DFT results

- La at the Σ3 (112)[1-10] symmetric tilt grain boundary in bcc Mo, one solute atom per 0.73 nm²: DFT (PBEsol) (remark: only its sign in r2SCAN was checked against measurements) change in Griffith work of interfacial separation per solute atom (Rice-Wang, negative if embrittling), solute at the energetically preferred site on either fracture surface -4.11 eV
- Ru segregated at the Σ7 (321)[$\bar{1}$11] symmetric tilt grain boundary in fcc Cu, areal solute density 1/0.96 nm⁻²: DFT (PBEsol) (remark: only its sign in r2SCAN was checked against measurements) change in Griffith work of interfacial separation per solute atom (Rice-Wang, negative if embrittling), solute at the energetically preferred site on either fracture surface 0.11 eV